Simulation summary

## 4H-SiC (space group P63mc), pair made of hydrogen at an interstitial site and antisite silicon on the carbon sublattice (H_i–Si_C), 4H polytype, charge -1, Cs symmetry, atom: the defect's H, with 3 Si as neighbours
r2SCAN results
on-site IFC along the stiffest principal axis (rest of the lattice fixed): 13.5 eV/Å²
middle eigenvalue of the on-site force-constant matrix with all other atoms held fixed: 7.56 eV/Å²
minimum principal value of the onsite force-constant tensor Φii (all other atoms clamped): 6.46 eV/Å²
harmonic zero-point energy difference (H minus D): 84 meV

## diamond cubic Si (space group Fd-3m), Au on Si's site next to interstitial O, charge 0, Cs symmetry, atom: the defect's O, with 2 Si as neighbours
r2SCAN results
on-site IFC along the stiffest principal axis (rest of the lattice fixed): 55.7 eV/Å²
middle eigenvalue of the on-site force-constant matrix with all other atoms held fixed: 2.90 eV/Å²
minimum principal value of the onsite force-constant tensor Φii (all other atoms clamped): 1.42 eV/Å²

## monoclinic HfO2 (space group P21/c), pair made of hydrogen at an interstitial site and a niobium substitutional on hafnium (H_i–Nb_Hf), charge 0, C1 symmetry, atom: the defect's H, with 1 Nb, 2 O and 1 Hf as neighbours
r2SCAN results
on-site IFC along the stiffest principal axis (rest of the lattice fixed): 13.8 eV/Å²
middle eigenvalue of the on-site force-constant matrix with all other atoms held fixed: 5.45 eV/Å²
minimum principal value of the onsite force-constant tensor Φii (all other atoms clamped): 3.41 eV/Å²
harmonic zero-point energy difference (H minus D): 74 meV

## quartz (SiO2) (space group P3221), pair made of hydrogen at an interstitial site and the silicon vacancy (H_i–V_Si), charge -3, C1 symmetry, atom: the defect's H, with 1 O as neighbours
r2SCAN results
remark: may depend on the cell's size and k-points
on-site IFC along the stiffest principal axis (rest of the lattice fixed): 17.2 eV/Å²
middle eigenvalue of the on-site force-constant matrix with all other atoms held fixed: 5.41 eV/Å²
minimum principal value of the onsite force-constant tensor Φii (all other atoms clamped): 3.80 eV/Å²
harmonic zero-point energy difference (H minus D): 77 meV